r²SCAN+rVV10 run on Cs2RbScCl6 in Fm-3m finished: band centre from the valence band top (filled shells, Cl 3p) = -1.01 eV
r2SCAN meta-GGA run on Cd2Si2As3P in C2, #5 finished: band centre from the valence band top (filled shells, As 4p) = -2.71 eV, electrons per atom (filled shells, P 3p) = 4.1, band centre from the valence band top (filled shells, P 3p) = -3.09 eV
r²SCAN+rVV10 run on BaHfTe3 in Pnma, #62 finished: band centre from the valence band top (filled shells, Te 5p) = -2.54 eV
r²SCAN+rVV10 run on Tl2Y2HfSe6 in C2/m, #12 finished: band centre from the valence band top (filled shells, Se 4p) = -2.48 eV
r²SCAN+rVV10 run on Sr2SnSe2S2 in P21/m, #11 finished: band centre from the valence band top (filled shells, S 3p) = -2.36 eV
r²SCAN+rVV10 run on RbInSb in C2/m, #12 finished: band centre from the valence band top (filled shells, Sb 5s) = -9.08 eV, electrons per atom (filled shells, Sb 5p) = 3.9, band centre from the valence band top (filled shells, Sb 5p) = -2.23 eV
r²SCAN+U+rVV10 run on TlCdFe2I8 in P1 finished: band centre from the valence band top (filled shells, Fe 3d) = -4.69 eV, electrons per atom (filled shells, I 5p) = 5.4, band centre from the valence band top (filled shells, I 5p) = -1.58 eV
r²SCAN+rVV10 run on Ba4GeSb4 in P42/nmc, #137 finished: band centre from the valence band top (filled shells, Sb 5s) = -8.37 eV, electrons per atom (filled shells, Sb 5p) = 4.5, band centre from the valence band top (filled shells, Sb 5p) = -1.46 eV
r²SCAN+rVV10 run on K2Sr2USe6 in C2/m, #12 finished: band centre from the valence band top (filled shells, Se 4p) = -1.31 eV
r²SCAN+U+rVV10 run on LaAg2MnCl8 in P-1, #2 finished: band centre from the valence band top (filled shells, Mn 3d) = -4.04 eV, electrons per atom (filled shells, Cl 3p) = 5.5, band centre from the valence band top (filled shells, Cl 3p) = -2.55 eV
r²SCAN+rVV10 run on Rb3Mg2US6 in C2/m finished: band centre from the valence band top (filled shells, S 3p) = -1.85 eV
r²SCAN+rVV10 run on TaC2H6TeCl5 in Cmc21, #36 finished: band centre from the valence band top (filled shells, Te 5s) = -10.18 eV, electrons per atom (filled shells, Te 5p) = 3.7, band centre from the valence band top (filled shells, Te 5p) = -2.01 eV, electrons per atom (filled shells, Cl 3p) = 5.3, band centre from the valence band top (filled shells, Cl 3p) = -2.89 eV
r2SCAN meta-GGA run on CuGa3As2Se2 in P-4m2, #115 finished: band centre from the valence band top (filled shells, As 4s) = -11.59 eV, electrons per atom (filled shells, As 4p) = 3.6, band centre from the valence band top (filled shells, As 4p) = -3.68 eV, electrons per atom (filled shells, Se 4p) = 4.6, band centre from the valence band top (filled shells, Se 4p) = -3.82 eV
r²SCAN+rVV10 run on KCuPu2Te4 in Cmcm, #63 finished: band centre from the valence band top (filled shells, Pu 5f) = -0.97 eV, electrons per atom (filled shells, Te 5s) = 1.6, band centre from the valence band top (filled shells, Te 5s) = -10.89 eV, electrons per atom (filled shells, Te 5p) = 4.5, band centre from the valence band top (filled shells, Te 5p) = -2.48 eV
r2SCAN meta-GGA run on PdU2S4 in Fdd2, #43 finished: band centre from the valence band top (filled shells, S 3p) = -3.67 eV
r2SCAN meta-GGA run on Li3CeSb2 in P-3m1, #164 finished: band centre from the valence band top (filled shells, Sb 5p) = -1.89 eV
r²SCAN+rVV10 run on Cs3Sr2PaS6 in C2/m, #12 finished: band centre from the valence band top (filled shells, S 3p) = -0.99 eV
r2SCAN meta-GGA run on BiTi4S8 in C2, #5 finished: band centre from the valence band top (filled shells, S 3p) = -3.62 eV
r²SCAN+rVV10 run on Ba3GaS4Cl in Pnma, #62 finished: band centre from the valence band top (filled shells, S 3p) = -1.32 eV, electrons per atom (filled shells, Cl 3p) = 5.8, band centre from the valence band top (filled shells, Cl 3p) = -3.04 eV
r²SCAN+rVV10 run on Rb2PdWS4 in Fddd finished: band centre from the valence band top (filled shells, S 3p) = -3.44 eV
r²SCAN+rVV10 run on CsGdZnTeSe2 in Cmcm, #63 finished: band centre from the valence band top (filled shells, Se 4p) = -1.74 eV
r²SCAN+rVV10 run on chalcopyrite ZnSnAs2 finished: band centre from the valence band top (filled shells, As 4s) = -10.96 eV, electrons per atom (filled shells, As 4p) = 4.0, band centre from the valence band top (filled shells, As 4p) = -2.90 eV
r²SCAN+rVV10 run on Rb4SiTe4 in P42/nmc, #137 finished: band centre from the valence band top (filled shells, Te 5p) = -1.08 eV
r2SCAN meta-GGA run on NaPtUS3 in Cmcm finished: band centre from the valence band top (filled shells, S 3p) = -3.53 eV